Calculated properties

When LaSbSe in No. 129 is calculated with DFT (r2SCAN), the net spin moment is 0.00 μB/atom.